Computed values

1. Lu4AlNbO10 (space group Cc): WC computed band-gap energy 3.44 eV
2. GeSbSe4Y, ultrathin sheet: HSE06@PBE computed band-gap energy 1.68 eV
3. GaAl2Sb3 (space group P3m1): GW (G₀W₀@LDA) computed band-gap energy 0.99 eV
4. GeO, ultrathin sheet: PW91 computed band-gap energy 2.02 eV